Computed values

## cassiterite (SnO₂), Ca_Sn center
hybrid DFT (HSE06) results
distance from the Ca atom to its nearest neighbour, O (charge +1): 2.09 Å
displacement of the Ca atom from the lattice site (charge +1): 0.34 Å
distance from the Ca atom to its nearest neighbour, O (charge 0): 2.19 Å
displacement of the Ca atom from the lattice site (charge 0): 0.00 Å
distance from the Ca atom to its nearest neighbour, O (charge -1): 2.18 Å
displacement of the Ca atom from the lattice site (charge -1): 0.10 Å